According to the study of a defect (r²SCAN, against HSE06's band edges), a nickel dopant on a copper site (Ni$_{\mathrm{Cu}}$) in CsKCu$_{2}$TeS [#59] has a defect formation energy at mid-gap under the most favorable growth conditions of 0.78 eV.
At the the study of a defect (r²SCAN+rVV10, against HSE06's band edges, with one trapped carrier's self-interaction removed) level, a boron dopant on a carbon site (B$_{\mathrm{C}}$) in GeSi$_{11}$C$_{12}$ [#157] shows a defect formation energy at mid-gap under the most favorable growth conditions of 1.77 eV.
According to the study of a defect (r²SCAN, against HSE06's band edges), V on Be's site in MgBe2S3 [Cc] has a defect formation energy at mid-gap under the most favorable growth conditions of 1.26 eV.
At the the study of a defect (r²SCAN, against HSE06's band edges) level, a nitrogen dopant on an oxygen site (N$_{\mathrm{O}}$) in Y$_{3}$InO$_{5}$S [#160] shows a defect formation energy at mid-gap under the most favorable growth conditions of 3.12 eV.
According to the study of a defect (r²SCAN, against HSE06's band edges), a carbon dopant on a nitrogen site (C$_{\mathrm{N}}$) in Zn$_{3}$Ga$_{4}$Al$_{3}$Ge$_{3}$N$_{13}$ [#20] has a defect formation energy at mid-gap under the most favorable growth conditions of 2.54 eV.
At the the study of a defect (r²SCAN, against HSE06's band edges) level, interstitial H in Be4CdPo3Te2 [Imm2] shows a defect formation energy at mid-gap under the most favorable growth conditions of 0.87 eV.
At the the study of a defect (r²SCAN, against HSE06's band edges, with one trapped carrier's self-interaction removed) level, a sodium dopant on a barium site (Na$_{\mathrm{Ba}}$) in Ba$_{3}$PtZrSe$_{4}$S$_{2}$ [#9] shows a defect formation energy at mid-gap under the most favorable growth conditions of 0.24 eV.
According to the study of a defect (r²SCAN, against HSE06's band edges), interstitial hydrogen (H$_{\mathrm{i}}$) in Cu$_{3}$Cd$_{2}$Zn$_{2}$Al$_{3}$Te$_{8}$Se$_{2}$ [#1] has a defect formation energy at mid-gap under the most favorable growth conditions of 1.45 eV.
At the the study of a defect (r²SCAN+rVV10, against HSE06's band edges, with one trapped carrier's self-interaction removed) level, a sulfur dopant on a chlorine site (S$_{\mathrm{Cl}}$) in Si$_{2}$AsPCl$_{2}$ [#143] shows a defect formation energy at mid-gap under the most favorable growth conditions of 1.18 eV.
At the the study of a defect (r²SCAN+rVV10, against HSE06's band edges) level, interstitial H in HgBe7Te8 [Pm] shows a defect formation energy at mid-gap under the most favorable growth conditions of 1.34 eV.
At the the study of a defect (r²SCAN+rVV10, against HSE06's band edges) level, interstitial H in ReGaSi [Fdd2] shows a defect formation energy at mid-gap under the most favorable growth conditions of 2.21 eV.
According to the study of a defect (r²SCAN, against HSE06's band edges), interstitial hydrogen (H$_{\mathrm{i}}$) in monoclinic SrBiO$_{3}$ has a defect formation energy at mid-gap under the most favorable growth conditions of 0.83 eV.
At the the study of a defect (r²SCAN+rVV10, against HSE06's band edges) level, interstitial hydrogen (H$_{\mathrm{i}}$) in palladium platinum sulfide (PdPtS$_{2}$) [#84] shows a defect formation energy at mid-gap under the most favorable growth conditions of 0.33 eV.
At the the study of a defect (r²SCAN+rVV10, against HSE06's band edges) level, a manganese dopant on an iron site (Mn$_{\mathrm{Fe}}$) in FeSi$_{15}$H$_{14}$ [#1] shows a defect formation energy at mid-gap under the most favorable growth conditions of 0.03 eV.
According to the study of a defect (r²SCAN+rVV10, against HSE06's band edges), a lithium dopant on a zinc site (Li$_{\mathrm{Zn}}$) in zinc ruthenium iodide (Zn$_{3}$RuI$_{8}$) [#186] has a defect formation energy at mid-gap under the most favorable growth conditions of -0.53 eV.
According to the study of a defect (r²SCAN, against HSE06's band edges), a nitrogen dopant on an oxygen site (N$_{\mathrm{O}}$) in barium aluminate (BaAl$_{2}$O$_{4}$) [#182] has a defect formation energy at mid-gap under the most favorable growth conditions of 2.14 eV.
At the the study of a defect (r²SCAN, against HSE06's band edges) level, interstitial ruthenium (Ru$_{\mathrm{i}}$) in zinc metaphosphate (ZnP$_{2}$O$_{6}$) [#15] shows a defect formation energy at mid-gap under the most favorable growth conditions of 4.90 eV and an E$_{f}$(Ru_i) at E$_{F}$ = E$_{VBM}$ + E$_{g}$/2 with μ_Ru at its elemental value of 4.90 eV.
According to the study of a defect (r²SCAN+rVV10, against HSE06's band edges, with one trapped carrier's self-interaction removed), Ge on As's site in Al7As5S3 [Pmc21] has a defect formation energy at mid-gap under the most favorable growth conditions of 0.67 eV.
At the the study of a defect (r²SCAN, against HSE06's band edges) level, interstitial hydrogen (H$_{\mathrm{i}}$) in kesterite Ag$_{2}$ZnSiSe$_{4}$ shows a defect formation energy at mid-gap under the most favorable growth conditions of 1.59 eV.
At the the study of a defect (r²SCAN, against HSE06's band edges) level, interstitial H in BaSi2O5 [Pnma] shows a defect formation energy at mid-gap under the most favorable growth conditions of 1.07 eV.
At the the study of a defect (r²SCAN, against HSE06's band edges) level, interstitial hydrogen (H$_{\mathrm{i}}$) in chalcopyrite cadmium silicon arsenide [#122] shows a defect formation energy at mid-gap under the most favorable growth conditions of 1.66 eV.
According to the study of a defect (r²SCAN, against HSE06's band edges), interstitial Na in BiScO3 [R3c] has a defect formation energy at mid-gap under the most favorable growth conditions of 2.25 eV and an E$_{f}$(Na_i) at E$_{F}$ = E$_{VBM}$ + E$_{g}$/2 with μ_Na at its elemental value of 0.51 eV.
At the the study of a defect (r²SCAN, against HSE06's band edges, with one trapped carrier's self-interaction removed) level, K on Ba's site in Ba2GaNbO6 [P63/mmc] shows a defect formation energy at mid-gap under the most favorable growth conditions of 0.02 eV.
According to the study of a defect (r²SCAN, against HSE06's band edges), interstitial argon (Ar$_{\mathrm{i}}$) in beta-HfB$_{2}$O$_{5}$ has a defect formation energy at mid-gap under the most favorable growth conditions of 6.77 eV and a formation energy of the interstitial with the Fermi level at midgap, referenced to the pure element of 6.77 eV.